DFT results

Ta$_{12}$FeOs$_3$ (I4/mmm) by MACE-MPA-0 (machine-learned potential) → c$_{44}$ 94.95 GPa, polycrystalline Poisson's ratio ν (Hill average) 0.358, polycrystalline P-wave velocity 4.910 km s⁻¹, isotropic aggregate V$_S$ 2.309 km s⁻¹, Debye temperature Θ$_D$ from the average sound velocity 300.8 K
Cd$_2$Be$_6$S$_5$Te$_3$ (P3m1) by PET-MAD-S 1.6 (machine-learned potential) → c$_{44}$ 25.83 GPa, polycrystalline Poisson's ratio ν (Hill average) 0.292, polycrystalline P-wave velocity 4.944 km s⁻¹, isotropic aggregate V$_S$ 2.678 km s⁻¹, Debye temperature Θ$_D$ from the average sound velocity 328.5 K
ordered Mg$_{0.5}$Cd$_{0.5}$S (P4/mmm), in the MgCdSe$_2$ lattice by DFT-PBEsol → c$_{44}$ 36.93 GPa, polycrystalline Poisson's ratio ν (Hill average) 0.235, polycrystalline P-wave velocity 4.495 km s⁻¹, isotropic aggregate V$_S$ 2.646 km s⁻¹, Debye temperature Θ$_D$ from the average sound velocity 314.1 K
MnCoF6 (R-3) by CHGNet 0.3.0 (machine-learned potential) → c$_{44}$ 37.19 GPa, polycrystalline Poisson's ratio ν (Hill average) 0.191, polycrystalline P-wave velocity 3.929 km s⁻¹, isotropic aggregate V$_S$ 2.428 km s⁻¹, Debye temperature Θ$_D$ from the average sound velocity 342.8 K
Cs5CoSeO2 (#123) by DFT-r2SCAN → c$_{44}$ 6.76 GPa, maximum local spin moment 1.873 μ_B, polycrystalline Poisson's ratio ν (Hill average) 0.324, polycrystalline P-wave velocity 2.755 km s⁻¹, isotropic aggregate V$_S$ 1.404 km s⁻¹, Debye temperature Θ$_D$ from the average sound velocity 141.2 K
CrCuAl (I4mm) by DFT-PBEsol (remark: not the ground state; doubtful) → c$_{44}$ 115.3 GPa
BeHg$_3$S$_4$ (I$\bar{4}$2m) by PET-OMat-S (machine-learned potential) → c$_{44}$ 33.19 GPa, polycrystalline Poisson's ratio ν (Hill average) 0.318, polycrystalline P-wave velocity 3.683 km s⁻¹, isotropic aggregate V$_S$ 1.902 km s⁻¹, Debye temperature Θ$_D$ from the average sound velocity 222.8 K
CsNa$_2$BiSe$_4$ (I$\bar{4}$2m) by PET-OMat-S (machine-learned potential) → c$_{44}$ 5.61 GPa, polycrystalline Poisson's ratio ν (Hill average) 0.317, polycrystalline P-wave velocity 2.438 km s⁻¹, isotropic aggregate V$_S$ 1.262 km s⁻¹, Debye temperature Θ$_D$ from the average sound velocity 127.2 K
Hf$_2$ZrW$_3$N$_6$ (P$\bar{6}$2m) by PET-OMat-S (machine-learned potential) → c$_{44}$ 166.8 GPa, polycrystalline Poisson's ratio ν (Hill average) 0.243, polycrystalline P-wave velocity 6.359 km s⁻¹, isotropic aggregate V$_S$ 3.704 km s⁻¹, Debye temperature Θ$_D$ from the average sound velocity 548.5 K
MgLi$_2$SiS$_4$ (I$\bar{4}$2m) by PET-MAD-S 1.6 (machine-learned potential) → c$_{44}$ 24.27 GPa, polycrystalline Poisson's ratio ν (Hill average) 0.308, polycrystalline P-wave velocity 6.013 km s⁻¹, isotropic aggregate V$_S$ 3.166 km s⁻¹, Debye temperature Θ$_D$ from the average sound velocity 388.4 K
aluminum telluride (Al$_2$Te$_3$) (I4$_1$md) by MACE-MPA-0 (machine-learned potential) → c$_{44}$ 11.50 GPa, polycrystalline Poisson's ratio ν (Hill average) 0.274, polycrystalline P-wave velocity 2.763 km s⁻¹, isotropic aggregate V$_S$ 1.542 km s⁻¹, Debye temperature Θ$_D$ from the average sound velocity 154.4 K
YCrNi$_6$ (P4/mmm) by PET-OMat-S (machine-learned potential) → c$_{44}$ 75.70 GPa, polycrystalline Poisson's ratio ν (Hill average) 0.300, polycrystalline P-wave velocity 5.362 km s⁻¹, isotropic aggregate V$_S$ 2.866 km s⁻¹, Debye temperature Θ$_D$ from the average sound velocity 409.4 K
ordered Hg$_{0.75}$Mg$_{0.25}$Te (R3m) by DFT-r2SCAN → c$_{44}$ 11.76 GPa, polycrystalline Poisson's ratio ν (Hill average) 0.345, polycrystalline P-wave velocity 2.923 km s⁻¹, isotropic aggregate V$_S$ 1.422 km s⁻¹, Debye temperature Θ$_D$ from the average sound velocity 145.2 K
cadmium selenide (CdSe) (R$\bar{3}$m) by PET-OMat-S+D3(BJ) (machine-learned potential) → c$_{44}$ 9.62 GPa, polycrystalline Poisson's ratio ν (Hill average) 0.295; vs measured: CdSe (P63mc): Poisson's ratio 0.37
Y4CSn2 (I4/mmm) by SevenNet-l3i5 (machine-learned potential) → c$_{44}$ 11.57 GPa, polycrystalline Poisson's ratio ν (Hill average) 0.334, polycrystalline P-wave velocity 4.221 km s⁻¹, isotropic aggregate V$_S$ 2.106 km s⁻¹, Debye temperature Θ$_D$ from the average sound velocity 236.4 K
ZnIn$_2$GeAs$_4$ (I$\bar{4}$2m), in the ZnIn$_2$SnAs$_4$ lattice by PET-OMat-S (machine-learned potential) → c$_{44}$ 36.56 GPa, polycrystalline Poisson's ratio ν (Hill average) 0.215, polycrystalline P-wave velocity 3.983 km s⁻¹, isotropic aggregate V$_S$ 2.399 km s⁻¹, Debye temperature Θ$_D$ from the average sound velocity 260.1 K
Ca4Cu8GaGeAs6 (I-42m) by PET-OMAD-S (machine-learned potential) → c$_{44}$ 32.52 GPa, polycrystalline Poisson's ratio ν (Hill average) 0.316, polycrystalline P-wave velocity 4.535 km s⁻¹, isotropic aggregate V$_S$ 2.354 km s⁻¹, Debye temperature Θ$_D$ from the average sound velocity 304.9 K
Ti$_4$CrNi$_3$ (P4/mmm) by PET-OMat-S (machine-learned potential) → c$_{44}$ 43.35 GPa, polycrystalline Poisson's ratio ν (Hill average) 0.399, polycrystalline P-wave velocity 5.491 km s⁻¹, isotropic aggregate V$_S$ 2.251 km s⁻¹, Debye temperature Θ$_D$ from the average sound velocity 317.4 K
TaAgGa$_2$ (P4/mmm), in the TaCuGa$_2$ lattice by PET-OMat-S (machine-learned potential) → c$_{44}$ 96.06 GPa, polycrystalline Poisson's ratio ν (Hill average) 0.317, polycrystalline P-wave velocity 5.333 km s⁻¹, isotropic aggregate V$_S$ 2.759 km s⁻¹, Debye temperature Θ$_D$ from the average sound velocity 372.9 K
BaFeIrO$_6$ (P312), at a pressure of 1.5 GPa by DFT-r2SCAN (remark: doubtful) → c$_{44}$ 37.88 GPa, maximum local spin moment 2.202 μ_B, polycrystalline Poisson's ratio ν (Hill average) 0.334, polycrystalline P-wave velocity 5.093 km s⁻¹, isotropic aggregate V$_S$ 2.543 km s⁻¹, Debye temperature Θ$_D$ from the average sound velocity 352.5 K
Mg$_2$ScN (R$\bar{3}$m) by PET-OMat-S (machine-learned potential) → c$_{44}$ 17.28 GPa, polycrystalline Poisson's ratio ν (Hill average) 0.300, polycrystalline P-wave velocity 6.229 km s⁻¹, isotropic aggregate V$_S$ 3.328 km s⁻¹, Debye temperature Θ$_D$ from the average sound velocity 423.8 K
Ru$_2$CoPtNi$_2$ (P4mm) by DFT-PBEsol → c$_{44}$ 174.8 GPa, polycrystalline Poisson's ratio ν (Hill average) 0.289, polycrystalline P-wave velocity 5.941 km s⁻¹, isotropic aggregate V$_S$ 3.238 km s⁻¹, Debye temperature Θ$_D$ from the average sound velocity 467.5 K
SnGe9Si2 (P-4m2) by PET-OMAD-S (machine-learned potential) → c$_{44}$ 44.96 GPa, polycrystalline Poisson's ratio ν (Hill average) 0.261, Vickers hardness (empirical model) 5.557 GPa, polycrystalline P-wave velocity 4.793 km s⁻¹, isotropic aggregate V$_S$ 2.724 km s⁻¹, Debye temperature Θ$_D$ from the average sound velocity 316.5 K
W$_2$Ru$_7$Ir (P3m1) by SevenNet-0 (machine-learned potential) → c$_{44}$ 31.62 GPa, polycrystalline Poisson's ratio ν (Hill average) 0.438, polycrystalline P-wave velocity 4.883 km s⁻¹, isotropic aggregate V$_S$ 1.627 km s⁻¹, Debye temperature Θ$_D$ from the average sound velocity 225.5 K
B2 VRu (Pm$\bar{3}$m) by BEEF-vdW → c$_{44}$ 100.0 GPa, polycrystalline Poisson's ratio ν (Hill average) 0.356, polycrystalline P-wave velocity 6.159 km s⁻¹, isotropic aggregate V$_S$ 2.910 km s⁻¹, Debye temperature Θ$_D$ from the average sound velocity 408.1 K
La2Pd6In (P-3m1) by DFT-PBEsol → c$_{44}$ 22.35 GPa, polycrystalline Poisson's ratio ν (Hill average) 0.362, polycrystalline P-wave velocity 3.972 km s⁻¹, isotropic aggregate V$_S$ 1.848 km s⁻¹, Debye temperature Θ$_D$ from the average sound velocity 230.3 K
Sr$_3$Mg$_2$Ag$_2$As$_4$ (P$\bar{3}$m1) by PET-OMat-S+D3(BJ) (machine-learned potential) → c$_{44}$ 34.93 GPa, polycrystalline Poisson's ratio ν (Hill average) 0.238, polycrystalline P-wave velocity 4.393 km s⁻¹, isotropic aggregate V$_S$ 2.575 km s⁻¹, Debye temperature Θ$_D$ from the average sound velocity 292.9 K
YFe (P6$_3$/mmc) by PET-OMat-S (machine-learned potential) → c$_{44}$ 15.32 GPa, polycrystalline Poisson's ratio ν (Hill average) 0.343, polycrystalline P-wave velocity 4.502 km s⁻¹, isotropic aggregate V$_S$ 2.203 km s⁻¹, Debye temperature Θ$_D$ from the average sound velocity 269.8 K
BaAgAlF$_6$ (P312) by PET-MAD-S 1.6 (machine-learned potential) → c$_{44}$ 26.28 GPa, polycrystalline Poisson's ratio ν (Hill average) 0.390, polycrystalline P-wave velocity 4.178 km s⁻¹, isotropic aggregate V$_S$ 1.776 km s⁻¹, Debye temperature Θ$_D$ from the average sound velocity 235.9 K
NbW$_4$Cr$_5$ (P4/mmm) by PET-OMat-S (machine-learned potential) → c$_{44}$ 91.08 GPa, polycrystalline Poisson's ratio ν (Hill average) 0.308, polycrystalline P-wave velocity 5.595 km s⁻¹, isotropic aggregate V$_S$ 2.948 km s⁻¹, Debye temperature Θ$_D$ from the average sound velocity 406.4 K
Mg4RuCu3 (P4/mmm) by SevenNet-0 (machine-learned potential) → c$_{44}$ 45.24 GPa, polycrystalline Poisson's ratio ν (Hill average) 0.368, polycrystalline P-wave velocity 4.835 km s⁻¹, isotropic aggregate V$_S$ 2.211 km s⁻¹, Debye temperature Θ$_D$ from the average sound velocity 298.1 K
Sr2LiAl7 (P-4m2) by MACE-MPA-0 (machine-learned potential) → c$_{44}$ 33.03 GPa, polycrystalline Poisson's ratio ν (Hill average) 0.252, polycrystalline P-wave velocity 5.638 km s⁻¹, isotropic aggregate V$_S$ 3.248 km s⁻¹, Debye temperature Θ$_D$ from the average sound velocity 382.1 K